Calculated properties

According to PBEsol, PtPd2Tl (C2/m) has a theoretical band-gap energy of 0.00 eV.
According to PBEsol, Sr3CaCl4Br4 (Cm) has a theoretical band-gap energy of 4.91 eV.
At the LDA level, Sn7Se2Te5 (#12) ([100], [010] shear strain component = +1.5%) shows a theoretical band-gap energy of 0.00 eV.
According to PBEsol+DMFT, Co4FeZr (#216) has a theoretical band-gap energy of 0.00 eV.
At the LDA level, ZnPdLa2As2O2 (#115) (+2.4% (110) biaxial strain, out-of-plane dimension fixed) shows a theoretical band-gap energy of 0.00 eV.
At the rVV10 level, Al4In2P3Sb3 (#156) (constrained to the In2Ga4P3Sb3 lattice) (remark: doubtful: the gap is so narrow that the bands may be crossed or inverted) shows a theoretical band-gap energy of 0.06 eV.
According to HSE06+D3, Be2Br3I (#8) has a theoretical band-gap energy of 6.11 eV.
According to HSE06, C (#227) (-1.2% strain applied along the [111] axis) has a theoretical band-gap energy of 5.39 eV. In the lab, unstrained C (diamond, Fd-3m) shows a band gap of 5.5 eV (298 K).
At the OFR2 level, Sn6AuNi5 (#148) (-2.25% (0001) biaxial strain, out-of-plane dimension fixed) shows a theoretical band-gap energy of 0.00 eV.
At the r2SCAN level, Cs2AsNO6 (#25) shows a theoretical band-gap energy of 3.19 eV.
According to WC, CsAgC2 (C2/m) has a theoretical band-gap energy of 2.46 eV.
At the TASK level, AlIn4Sb5 (#160) shows a theoretical band-gap energy of 0.76 eV.
At the PBEsol level, MgCdSSe (#115) shows a theoretical band-gap energy of 1.64 eV.
According to optB88-vdW, CdS (R3m) has a theoretical band-gap energy of 1.06 eV. Experimentally, CdS (phase not stated) has a band gap of 2.4 eV (bulk macrocrystals).
According to HSE06, AlAgSe2 (#166) has a theoretical band-gap energy of 1.67 eV. In the lab, AlAgSe2 (chalcopyrite, I-42d) shows a band gap of 2.55 eV.
According to HSE06, SnSrO3 (#167) has a theoretical band-gap energy of 3.50 eV. Experimentally, SnSrO3 (perovskite, Pnma) has an optical gap of 4.06 eV.